Calculated properties

formula	system	functional	remark	result
Pt(111) with 3.7 F per nm² on its terrace	etch step *PtF2 + *F → PtF3(g) (the Pt is an adatom, and takes F from the terrace), 1.07 nm² cell	rev-vdW-DF2//r²SCAN+rVV10	not checked against measurements; its electronic state is in doubt	reaction energy with the products still adsorbed -0.30 eV
Nb(110) + 3.3 Br nm⁻² (terrace)	etch step *NbBr2 + *Br → NbBr3(g) (the Nb is an adatom, and takes Br from the terrace), in-plane supercell area: 1.23 nm2	RPBE//r²SCAN+rVV10	not checked against measurements	reaction energy with the products still adsorbed 0.21 eV
borophosphosilicate glass with three B and two P to 14 Si (modelled as Si28B6P4O75)	reaction P-O + NH3 → P-NH2 + H-O of one molecule with one P-O bond, mean over 3 typical bonds	PBE0-D3(BJ) on r²SCAN+rVV10 geometries	the same calculation in r2SCAN+rVV10 missed its lab check on reaction energies; the glass is a bond-switching model	energy of the product minus that of the free molecule plus the empty glass 0.03 eV
H loss from cyclo[C(CHCH3)CHCHCHCH]* to the surface, giving cyclo[C(CHCH2)CHCHCHCH]* + H*, on Rh(211)	-	rev-vdW-DF2	not checked against measurements	energy change of the surface reaction, each species adsorbed on its own -0.35 eV
dimerized Si(100)-(2×1) surface saturated with one H atom per dimer atom	reaction Si-H* + MoCl5 → Si-Cl* + MoHCl4, 1.18 nm² periodic slab model	HSE06-D3(BJ)//r²SCAN+rVV10	not checked against measurements	reaction energy before product desorption, relative to the separated reactants -0.95 eV; ΔEr for non-interacting reactants going to non-interacting products -0.36 eV; by-product desorption energy 0.59 eV
the reaction Ti(N(CH3)2)2Cl2* → Ti(N(CH3)2)2Cl* + Cl* on Al-terminated γ-TiAl(110)	-	RPBE//rev-vdW-DF2	this method puts whole depositions too far uphill	energy change of the surface reaction, each species adsorbed on its own 0.00 eV
clean MgO(100) surface	etch step *OH + *OH → *O + H2O(g) (H2O forming from OH and a neighbouring OH; once the site has reacted with 2 HBr), lateral cell size: 1.41 nm²	HSE06-D3(BJ)//r²SCAN+rVV10	not checked against measurements; the initial surface may have a lower form	net energy change of the reaction ending in isolated products 1.88 eV; reaction energy (to the adsorbed products, before desorption) 0.71 eV
MoF6 + SiI3 → MoF5 + SiFI3 reaction with all species adsorbed on the Si-terminated (112) surface of the tetragonal phase of MoSi2	-	rev-vdW-DF2	this method puts whole depositions too far uphill; an adsorbate has partly split	energy change of the surface reaction, each species adsorbed on its own -0.91 eV
the reaction Ru(PF2)2(PF3)* → Ru(PF2)(PF3)* + PF2* on Ru(0001)	-	optB88-vdW//rev-vdW-DF2	this method puts whole depositions too far uphill; a ligand is bound by another atom than usual	energy change of the surface reaction, each species adsorbed on its own 0.22 eV
bare W(110) surface	reaction SiMe2(NMe2)2 → SiMe2(NMe2)* + NMe2* (SiMe2(NMe2)2 = bis(dimethylamino)dimethylsilane), 1.13 nm² periodic slab model	r²SCAN+rVV10	not checked against measurements	reaction energy from the separated reactants to the adsorbed products, with the surface annealed -3.35 eV
reaction Al(iPr-amd)* → Al* + iPr-amd* on Al/Ni-terminated NiAl(110)	iPr-amd: N,N'-diisopropylacetamidinate	RPBE//rev-vdW-DF2	this method puts whole depositions too far uphill	energy change of the surface reaction, each species adsorbed on its own 2.06 eV
the reaction SiHF2* → SiHF* + F* on Ni/Si-terminated NiSi(010) (axes b < a < c)	-	rev-vdW-DF2	not checked against measurements	energy change of the surface reaction, each species adsorbed on its own -0.50 eV
reaction Mo(C2H5)Cp2Cl* + H* → MoCp2Cl* + C2H6* on Mo(110)	-	rev-vdW-DF2	this method puts whole depositions too far uphill	energy change of the surface reaction, each species adsorbed on its own 0.15 eV
PH* dissociation to H* and P* on the Ir(111) surface	-	rev-vdW-DF2	not checked against measurements	energy change of the surface reaction, each species adsorbed on its own -0.58 eV
the reaction NiI2* → NiI* + I* on Ni-terminated δ-Ni2Si(100) (axes b < a < c)	-	rev-vdW-DF2	this method puts whole depositions too far uphill	energy change of the surface reaction, each species adsorbed on its own -0.30 eV
the reaction Ti(NH2)F* → Ti(NH)F* + H* on N/Ti-terminated TiN(100)	-	rev-vdW-DF2	this method puts whole depositions too far uphill	energy change of the surface reaction, each species adsorbed on its own 0.72 eV
the reaction SiCl3CH3* → CH3* + SiCl3* on Si-terminated ZrSi2(021) (axes c < a < b)	-	r²SCAN+rVV10//rev-vdW-DF2	not checked against measurements	energy change of the surface reaction, each species adsorbed on its own -1.24 eV
the reaction Sc(acac)2* + H* → Sc(acac)* + Hacac* on Al/Sc-terminated Al3Sc(111)	Hacac: acetylacetone (enol), acac: acetylacetonate	optB88-vdW//rev-vdW-DF2	this method puts whole depositions too far uphill	energy change of the surface reaction, each species adsorbed on its own 1.87 eV
native copper oxide modeled as Cu2O(100) with 5.6 bridging OH nm⁻²	reaction RuCp2 → C10H9Ru* + H* (by C-H scission; RuCp2 = bis(cyclopentadienyl)ruthenium), 1.43 nm² periodic slab model	rev-vdW-DF2//r²SCAN+rVV10	not checked against measurements	reaction energy from the separated reactants to the adsorbed products, with the surface annealed -0.68 eV
amorphous Al2O3 with 7.2 OH per nm²	reaction O-H* + butanal → O-(butanal·H)*, 1.11 nm² cell	optB88-vdW//r²SCAN+rVV10	not checked against measurements; includes a surface proton's move; one patch of a glass that a learned potential made; other bonds change too; the slab has a lower form	reaction energy before product desorption, relative to the separated reactants -0.28 eV
a-HfO2 slab with 6.7 surface OH per nm²	reaction Hf(NEtMe)4 → HfC12H32N4(H)* (in which the surface's O-H bond parts, with what it took from the surface in brackets; Hf(NEtMe)4 = tetrakis(ethylmethylamido)hafnium) at a full inhibitor layer of butanethiol (bound by BuSH + OH* → C4H9S* + H2O; 3.3 per nm²), less one molecule per cell,, 1.19 nm² periodic slab model	ωB97M-V//r²SCAN+rVV10	not checked against measurements; one patch of a glass that a learned potential made	reaction energy before product desorption, relative to the separated reactants -2.01 eV
amorphous SiN:H containing 20 at.% hydrogen (modeled as Si44N62H26)	reaction Si-H + HF → Si-F + H2 of one molecule with one Si-H bond, local geometry of one 1.48 Å bond selected for an energetically low transition state: target Si 1.48 Å from its H and 1.71, 1.76 and 1.79 Å from its three N, outgoing H linked to 1 Si	rev-vdW-DF2 on r²SCAN+rVV10 geometries	the same calculation in r2SCAN+rVV10 missed its lab check on reaction energies; the glass is a bond-switching model	overall reaction energy from the separated molecule and glass to the reacted glass and gaseous by-product (negative if exothermic) -1.39 eV
a-SiO2 slab with 4.1 surface OH per nm²	reaction PH2(tBu) → C4H10P* + H* (by P-H scission, with the H going to the surface's O, opening one of the surface's Si-O bonds; PH2(tBu) = (tert-butyl)phosphine), 1.45 nm² periodic slab model	rev-vdW-DF2//r²SCAN+rVV10	not checked against measurements; one patch of a glass that a learned potential made; the slab has a lower form	reaction energy before product desorption, relative to the separated reactants 0.49 eV
β-Si3N4(0001) with a mixed termination of Si-H at 6.0 nm⁻² and NH at 6.0 nm⁻²	reaction BuSH → SBu* + H* (by S-H scission, opening one of the surface's Si-N bonds; BuSH = butanethiol), 1.50 nm² periodic slab model	HSE06-D3(BJ)//r²SCAN+rVV10	not checked against measurements	reaction energy before product desorption, relative to the separated reactants 0.32 eV
SiFCH3* → CH3* + SiF* on Si-terminated C54-TiSi2(111)	-	r²SCAN+rVV10//rev-vdW-DF2	not checked against measurements	energy change of the surface reaction, each species adsorbed on its own 0.57 eV
AlN(0001), with NH2 on three in four of the top Al atoms and NH3 on the rest	reaction N-H* + Ru(dmbd)(CO)3 → N-Ru(CO)3(dmbd·H)* (Ru(dmbd)(CO)3 = tricarbonyl(2,3-dimethylbutadiene)ruthenium), 1.00 nm² cell	r²SCAN+rVV10	not checked against measurements; includes a surface proton's move; the polar slab has an unscreened field	reaction energy before product desorption, relative to the separated reactants 1.79 eV
reaction Si(CH3)2(OCH(CH2N(CH3)2)(CH3))* → dmap* + Si(CH3)2* on Cu(111)	dmap: 1-dimethylamino-2-propoxide	RPBE//rev-vdW-DF2	not checked against measurements	energy change of the surface reaction, each species adsorbed on its own 0.72 eV
a-Ta2O5 slab with 4.7 surface OH per nm²	reaction O-H* + MoCl5 → O-MoCl4* + HCl, 1.27 nm² periodic slab model	optB88-vdW//r²SCAN+rVV10	not checked against measurements; one patch of a glass that a learned potential made; other bonds change too; the slab has a lower form	reaction energy before product desorption, relative to the separated reactants -2.21 eV; ΔEr for non-interacting reactants going to non-interacting products -1.93 eV; by-product desorption energy 0.28 eV
bare Ti(0001)	etch step Cl2(g) → 2 Cl (each on 3 Ti) (Cl2 breaking its Cl-Cl bond), 1.19 nm² cell	r²SCAN+rVV10	not checked against measurements; r2SCAN+rVV10's magnetism here may be an artefact	energy of the product relative to the separated reactants -7.60 eV
elementary step *Al(C2H5) + *H → *Al + *C2H6 on the Al-terminated (100) surface of RuAl	-	optB88-vdW//rev-vdW-DF2	this method puts whole depositions too far uphill	energy change of the surface reaction, each species adsorbed on its own -0.26 eV
wurtzite-type CoO(0001) surface with a bridging OH coverage of 5.7 nm⁻² (model of the native oxide of Co)	reaction O-H* + hexyne → O-(hexyne·H)* (hexyne = 3-hexyne), 1.40 nm² periodic slab model	rev-vdW-DF2//r²SCAN+rVV10	not checked against measurements; this method nearly closes the oxide's gap	reaction energy from the separated reactants to the adsorbed products, with the surface annealed -1.84 eV
surface step Ir(CH2CHCH2)(ads) → Ir(ads) + CH2CHCH2(ads) on IrAl(110) with mixed Al/Ir termination	-	RPBE//rev-vdW-DF2	this method puts whole depositions too far uphill	energy change of the surface reaction, each species adsorbed on its own 0.83 eV